Crystal	Symmetry	Case	Functional	Remark	Result
a-SiO<sub>2</sub> with an OH site density of 4.1 sites/nm²	-	reaction O-H* + MoOCl4 → O-MoOCl3* + HCl at a full inhibitor layer of acetic acid (bound by AcOH + OH* → C2H3O2* + H2O; 3.4 per nm²), in-plane cell area 1.45 nm², pressure of the gas 10 Pa	transition-state theory on rev-vdW-DF2//r²SCAN+rVV10	not checked against measurements; an unconfirmed saddle; one patch of a glass that a learned potential made; the slab has a lower form; with estimated vibrations	lg(k/s⁻¹) for the reaction starting from the adsorbed state, 400 °C -5.5
freestanding HfO<sub>2</sub> membrane with (110) faces and 2 cation layers, derived from the tetragonal P42/nmc polymorph	-	both surfaces with 2 × (2 F in place of one O) per 26 Å² cell each, indexed to a 3.6 Å × 3.6 Å × 5.2 Å cell	one-shot HSE06 on r²SCAN+rVV10 orbitals and geometries	not checked against measurements; the film left that phase as it relaxed, and what it became depends on the search; the bare film was held to its symmetry	ΔE per O → 2 F exchange vs. the bare slab (HF in, H<sub>2</sub>O out, negative if favorable) -3.535 eV
a-InGaZnO<sub>4</sub> (low density, 5.24 g/cc)	-	H atom (neighbours Ga at 1.65 Å (which has 4 O), Zn at 1.75 Å (3 O); nearest O at 2.80 and 2.82 Å) at an O vacancy holding one H (charge 0; as H on metal; the missing O was bonded to 1 In, 1 Ga and 1 Zn; nearest metals Ga at 1.7 Å, Zn at 1.9 Å, Zn at 2.9 Å, In at 3.1 Å and In at 3.6 Å)	HSE06 on r²SCAN geometries	not checked against measurements; a learned potential made the glass; it may ionize in a larger cell	Fermi contact term of the ¹H hyperfine interaction 6.9 MHz; A<sub>min</sub>(¹H) (hyperfine principal value of smallest magnitude) 6.0 MHz; ¹H A-tensor principal value (middle by absolute value) 6.5 MHz; A<sub>max</sub>(¹H) (hyperfine principal value of largest magnitude) 8.3 MHz
cubic aluminium arsenide	-	O<sub>As</sub>-H<sub>i</sub>, most stable configuration of each charge state	r²SCAN	not checked against measurements	relaxation volume at charge +2, Fermi level at the top of the valence band 3.5 Å³; charge-state +2 relaxation volume, Fermi level pinned to the conduction band edge -2.8 Å³; minimum dE_f/dε over defect orientations for biaxial tensile strain in the (001) plane, q = +2, E<sub>F</sub> at the VBM -53 meV/%; maximum dE_f/dε over defect orientations for biaxial tensile strain in the (001) plane, q = +2, E<sub>F</sub> at the VBM 53 meV/%; rate of change of the formation energy with uniaxial-stress tensile strain along [110], q = +2, Fermi energy at the valence band edge, lowest value over orientations -27 meV/%; upper limit over orientations of the formation energy vs. tensile strain slope, uniaxial stress along [110], charge +2, Fermi energy at the valence band edge 69 meV/%
amorphous 5:1:6 indium-gallium-zinc oxide	-	Ga atom (neighbours O at 1.81, 1.85, 1.93, 1.95 and 2.09 Å; nearest metal In at 3.02 Å), undefected host, quenched structure no. 4	HSE06 ΔSCF on r²SCAN geometries	not checked against measurements; a learned potential made the glass	Ga 2p XPS binding energy shift vs. the mean over Ga atoms in the defect-free film -0.21 eV
tBuNH2 adsorbed on bare CoSi2(111), ending in a Si-Co-Si trilayer	-	coverage 0.91 per nm², intact	vdW-DF2	-	shortest N-Si bond length between adsorbate and surface 2.12 angstrom
YSi (yttrium monosilicide)	Cmcm	silicon-on-yttrium-site plus yttrium monovacancy pair	RPBE	the same calculation in r2SCAN missed its lab check on diffusion in compounds	effective defect formation energy in the stoichiometric compound at 300 °C 4.17 eV
zincblende Si<sub>0.5</sub>Ge<sub>0.5</sub>	F-43m	F<sub>i</sub>, ordered phase of the alloy, lowest-energy point on the hopping path	r²SCAN	not checked against measurements	relaxation volume at charge -1, Fermi level at the top of the valence band 6.4 Å³; charge-state -1 relaxation volume, Fermi level pinned to the conduction band edge 9.2 Å³
Sb-substituted 4H-SiC (P63mc, dopant concentration 7.6×10²⁰ cm⁻³, 1.56% of C positions)	-	neutral dopants periodically arranged on hexagonal sites (4 Si neighbors, symmetry 3m), undoped lattice constants from r2SCAN, SOC omitted	LAK on r²SCAN geometries	the same calculation in HSE06 missed its lab check; another form is close in energy, and other methods may prefer it	Drude effective mass in the c direction of the dopant-free host with the same number of electrons in rigid bands 0.566 mₑ; optical mass tensor component normal to c for undoped host bands rigidly filled to the same electron density 0.388 mₑ
NiAl (nickel monoaluminide)	Pm-3m	freestanding 0.43 nm (100) film, 3 atomic planes, top and bottom surfaces terminated by aluminum	r²SCAN	-	Fermi-level DOS per atom 0.549 states/(eV atom)
amorphous indium zinc oxide (5:1 In:Zn) with one O replaced by N	-	oxygen position formerly bound to zinc (2.07 Å) and indium (2.16, 2.19, 2.33 Å), electron chemical potential at the CBM, atomic references ½N<sub>2</sub> and ½O<sub>2</sub>	HSE06	a learned potential made the glass; not checked against measurements, and a related check on crystals missed; one site in one model	defect formation energy E^f[X^q] for q = -1 4.15 eV
HCl-mediated Al–O bond scission in the Al<sub>2</sub>O<sub>3</sub> model cluster AlF<sub>2</sub>(H<sub>2</sub>O)-OAl(OH)<sub>2</sub>(H<sub>2</sub>O) in water	-	1 M pre-complexed etchant, +3 explicit H2O, new metal-ligand bond forms first	ωB97M-V/C-PCM//B3LYP-D4	this method missed its lab check; includes the metal's uptake of water; the metal may hold too few waters; forms with a further bridge, which can be much lower, were left out	ΔG of the reactant complex vs. separated reactants (25 °C) -47.6 kJ mol⁻¹; first transition-state free energy referenced to the reactants at infinite separation (aluminum–chlorine bond formation, 25 °C) -30.5 kJ mol⁻¹; relative Gibbs energy ΔG of the intermediate (bond uncleaved, incoming non-water group bound to the metal, 25 °C, separated reactants as zero) -48.9 kJ mol⁻¹; ΔG‡(TS2) with respect to the separated reactants for Al–O bond scission at 25 °C -9.8 kJ mol⁻¹; ΔG(separated reactants → product complex) at 25 °C -6.1 kJ mol⁻¹
the reaction Ru(EtCp)(dmpd)* + O* → Ru(CH3C(CH2)CHC(CH2)CH2)(EtCp)* + OH* on Ru(10-15)	-	dmpd: 2,4-dimethylpentadienyl	RPBE//rev-vdW-DF2	the barrier may be too low, as DFT didn't follow the whole path; the barrier may be far too high, as the path may not begin at the reactant's lowest pose	E<sub>act</sub> vs. separately adsorbed reactants 2.94 eV
H-terminated Si(100)-(2×1) (one H per dimer atom)	-	ordered monolayer of the alkene C4H8 (Si-H* + R-CH=CH2 → Si-CH2CH2R*, R = ethyl), grafting density 3.38 molecules/nm², 2 per simulation cell	rev-vdW-DF2	not checked against measurements	energy of reaction per attached molecule starting from the unfunctionalised substrate and the gas (negative if downhill) -1.56 eV; SAM formation energy per area vs the unfunctionalized surface and gas-phase precursor (favorable when negative) -5.3 eV/nm²
hydroxylated anatase-phase TiO<sub>2</sub> (001), terminal OH site density 4.7 per nm²	-	reaction O-H* + TiCl4 → O-TiCl3* + HCl (first ligand exchange), 1.28 nm² slab cell	r²SCAN+rVV10	not checked against measurements; other bonds change too	E<sub>rxn</sub> (separated products vs. separated reactants) -0.14 eV; reaction energy from separated reactants to adsorbed products, before desorption -0.62 eV; energy of desorption of the gaseous product 0.48 eV
•C≡Si3 center with H added close to the SiO<sub>2</sub>/4H-SiC{0001} interface of model 2	-	C-face (000-1) 4H-SiC under study at interface 2 with SiO<sub>2</sub>, defect depth 0.9 Å in the 4H-SiC	HISS	one site in one model; a lower structure may be missing; the same calculation in HSE06 missed its lab check	ΔE<sub>pass</sub> (molecular H<sub>2</sub> reference, E<sub>F</sub> at 4H-SiC midgap, negative if exothermic) -2.19 eV
Si–Si scission by F⁻(aq) at SiH(OH)-Si in a Si(100) cluster model (edge site, H-terminated Si10 cage)	-	3 additional explicit water molecules, 1 M etchant, associative mechanism	ωB97M-V/SMD//B3LYP-D4	this method missed its lab check	electronic energy of the reactant complex relative to the isolated reactants -52.3 kJ mol⁻¹; E<sub>el</sub>(TS1, Si-F formation) − E<sub>el</sub>(separated reactants) -28.9 kJ mol⁻¹; ΔE<sub>elec</sub> of the first intermediate (adduct) vs. separated reactants -51.1 kJ mol⁻¹; ΔE<sub>elec</sub> of INT2 (bond broken, new group on the center) vs. separated reactants -33.6 kJ mol⁻¹; ΔE(TS3, H transfer) relative to isolated reactants -13.1 kJ mol⁻¹; electronic energy of the product complex relative to the isolated reactants -103.4 kJ mol⁻¹
In-Zn-O in the amorphous phase (In:Zn at. ratio 1:2)	-	O atom (bonded to 3 In and 1 Zn at 1.99 to 2.17 Å), undefected host, quenched structure no. 1	LAK on r²SCAN geometries	such values missed their lab check; a learned potential made the glass	¹⁷O quadrupolar coupling constant C_Q 2.07 MHz
alpha-aluminum(III) oxide	-	Be<sub>Al</sub>, defect charge +3, Be in a relaxed off-site position, scattering by free carriers excluded, 1e20 defects per cm³, mean over crystal directions	PBEsol (partly with r²SCAN force constants) + T-matrix and Boltzmann transport	the same calculation in r2SCAN missed its lab check on dopants that give free carriers	LTC at 300 K with the defect modelled solely by its mass difference ΔM 35.5 W/m-K
Zr + Ta system (two neutral atoms in free space)	-	Φ = V/V<sub>C</sub>, with V<sub>C</sub> the bare-nucleus Coulomb repulsion, lowest electronic state found	scalar-relativistic r²SCAN	not checked against measurements	ratio of the interatomic potential to the unscreened nuclear Coulomb repulsion at 0.8 Å 0.0112; ratio of the interatomic potential to the unscreened nuclear Coulomb repulsion at 0.9 Å 0.00762; ratio of the interatomic potential to the unscreened nuclear Coulomb repulsion at 1 Å 0.00515
reaction BN(C(CH3)(NCH(CH3)2))(CH(CH3)2)* → iPr-amd* + B* on Co(0001)	-	iPr-amd: N,N'-diisopropylacetamidinate	rev-vdW-DF2	this method missed its lab check	activation energy from the adsorbed reactant 1.69 eV
nitrided SiO2 on Si(001)	-	Si atom (bonded to 2 O at 1.62 to 1.64 Å and 2 N at 1.72 to 1.74 Å; 1.2 Å into the amorphous SiO2 from the interface) in a stack	HSE06	one small model of the interface	q_Si (IAO, ground state) 1.66 e
Ba + Pb system (two neutral atoms in free space)	-	lowest state found, impact parameter b = 0, vs. E<sub>cm</sub>	scalar-relativistic LDA	not checked against measurements	classical turning point at 300 eV 1.056 angstrom; classical turning point at 1000 eV 0.792 angstrom; classical turning point at 3000 eV 0.581 angstrom
CuS<sub>2</sub> (copper disulphide)	Pnnm	r²SCAN geometry, c < a < b setting	LAK	-	Fermi velocity averaged over the Fermi surface 5.97 ×10⁵ m/s
hexagonal gallium mononitride	-	Fe<sub>i</sub>, q = +3, S = 5/2, approximately C_3v symmetry	HSE06	-	sum of Fe atomic spin populations 3.83 electrons; sum of Ga atomic spin populations 0.04 electrons; sum of N atomic spin populations 1.13 electrons
amorphous Si<sub>3</sub>N<sub>4</sub>, surface groups: 4.3 NH<sub>2</sub>/nm² + 4.3 NH/nm²	-	Mo(CO)6 adsorbed on a full inhibitor layer of CF3COOH (bound by CF3COOH + NH2* → C2O2F3* + NH3; 3.4 per nm²), less one molecule per cell,, lateral cell area: 1.16 nm²	rev-vdW-DF2//r²SCAN+rVV10	not checked against measurements; one patch of a glass that a learned potential made; the slab has a lower form	molecular adsorption energy (negative if bound) -0.53 eV
BaIrP (barium iridium phosphide)	P2<sub>1</sub>3	after r2SCAN structural relaxation	r²SCAN + SOC + Boltzmann transport with a constant mean free path	the same calculation in r2SCAN missed its lab check	initial slope dρ_H/dB of the ordinary Hall resistivity at 295 K (negative if electron-like) 9.10 ×10⁻¹⁰ m³/C
cristobalite-like germanium(IV) selenide	I-42d	B<sub>i</sub>	r²SCAN+rVV10 with HSE06 band edges	a lower state may be missing; the guest may have taken a host atom's site	double donor level (+1/+2) above E<sub>v</sub> 0.48 eV; double donor level (+1/+2) below E<sub>c</sub> 1.89 eV; donor level (0/+1) above E<sub>v</sub> 0.94 eV; donor level (0/+1) below E<sub>c</sub> 1.43 eV
Cl-doped Σ5 (310)[001] symmetric tilt grain boundary in fcc Cu	-	substitutional at Cu site, 4.95 solute atoms/nm²	r²SCAN	the solute changed the boundary's structure	closest Cl-Cu approach 2.35 angstrom; Q<sub>Bader</sub> of solute Cl -0.61 e; normal expansion relative to the clean grain boundary 0.51 angstrom
the aqueous cleavage of the Si-Br bond of SiH2(SiH3)-Br (a cluster model of silicon after a halogen's etch) by HF	-	3 further explicit waters, etchant at 1 mol/L, associative path	PBE0-D3(BJ)/SMD//B3LYP-D4	this method missed its lab check; rough, as its top isn't a saddle	Gibbs energy of activation at 25 °C taken as the largest increase from the reactants or any preceding minimum 37.1 kJ mol⁻¹; lg(k/s⁻¹) per bond from Eyring theory at 25 °C and c(etchant) = 1 mol/L 6.3
reaction CH3N* → CH3* + N* on Si-terminated ZrSi2(021) (axes c < a < b)	-	-	rev-vdW-DF2	this method missed its lab check	activation energy from the adsorbed reactant 2.08 eV
gallium and scandium co-doped monoclinic ZrO<sub>2</sub> (P21/c) on 6.25% and 6.25% of cation sites respectively, with 3.12% of O sites vacant for charge compensation	-	zero stress, one Zr<sub>28</sub>Ga<sub>2</sub>Sc<sub>2</sub>O<sub>62</sub> special quasirandom structure (SQS)	LDA	not checked against measurements; the polar phase is strongly distorted	relative energy (polar Pca2_1 phase = 0) -33.7 meV per formula unit